rev-vdW-DF2//r²SCAN+rVV10 run on α-cristobalite SiO2(101) with 4.9 single silanols per nm², etch step (*O)3SiF + CH3F(g) → (*O)2SiF2 + *OCH3 (CH3F breaking the Si-O back bond), 1.63 nm² cell (remark: r2SCAN+rVV10 missed its lab check on barriers) finished: activation barrier relative to the adsorbed reactants = 2.66 eV, barrier height relative to the separated reactants = 2.24 eV, backward barrier = 1.94 eV
r²SCAN+rVV10 run on otherwise H-saturated Si(001)(2×1) containing rebonded SB steps, reaction GeCl2(g) → GeCl2* (addition to dangling bonds; the Ge atom bridges the two sites) at the two atoms of the upper terrace's last dimer (bare Si and bare Si), periodic surface cell, 4.73 nm² (remark: this method missed its lab check on barriers; a lower path may exist) finished: activation barrier relative to the adsorbed state = 0.34 eV, transition state energy with respect to the isolated reactants = -1.05 eV, reverse activation barrier Ea(rev) = 0.86 eV